First-principles data

Calculations on cubic Ru₃V (Pm-3m) with HSE yield a bulk modulus B of 322 GPa.
With SevenNet-l3i5 (machine-learned potential), we obtain for trigonal Zn₂LaSrSi₂ (P-3m1) a bulk modulus B of 57 GPa.
Calculations on orthorhombic Sn₂ScLa₂ (Immm) with SevenNet-l3i5 (machine-learned potential) yield a bulk modulus B of 51 GPa.
With PET-OMat-S (machine-learned potential), we obtain for trigonal Al₂CrNb₃C₂ (P3m1) a bulk modulus B of 160 GPa.
With r²SCAN, we obtain for tetragonal Cd₄BeTe₅ (I-4) a bulk modulus B of 44 GPa.
With GGA-PBEsol, we obtain for trigonal CrCoRbF₆ (P312) a bulk modulus B of 39 GPa.
Calculations on tetragonal Ni₅AuPt₄ (P4/mmm) with EAM (force field) yield a bulk modulus B of 198 GPa.
With PET-OMat-S+D3(BJ) (machine-learned potential), we obtain for trigonal GaIn₇P₅As₃ (P3m1) a bulk modulus B of 61 GPa.
With rev-vdW-DF2, we obtain for CdCl2-type CoCl2 (R-3m) a bulk modulus B of 27 GPa. When it is measured, the bulk modulus is 22.9 GPa.
Calculations on Ti2Cu2WRu3 (P4mm) (on the lattice of Ta2Ti2WRu3) with GGA-PBEsol yield a bulk modulus B of 102 GPa.
With PET-OMAD-S (machine-learned potential), we obtain for orthorhombic MoW₂Ge₆ (C222) a bulk modulus B of 182 GPa.
With rVV10, we obtain for triclinic C₂₈H₁₄I₂N₄ (P-1) a bulk modulus B of 15 GPa.